DFT results

gaseous YCl2(SH), name: dichloro(sulfanyl)yttrium; PBE0-D3(BJ)//ωB97X-D3(BJ) (remark: not checked against measurements); vertical ionization energy: 9.97 eV; adiabatic ionization energy: 9.23 eV; vertical electron affinity: 1.33 eV; adiabatic electron affinity: 1.44 eV; anion vertical detachment energy: 1.59 eV
gaseous SO2Br, name: bromodioxosulfur; CCSD(T)//ωB97X-D3(BJ) (remark: not checked against measurements); vertical ionization energy: 10.57 eV; adiabatic ionization energy (the cation is rearranged): 9.66 eV; vertical electron affinity: 3.33 eV; adiabatic electron affinity: 4.17 eV; anion vertical detachment energy: 4.31 eV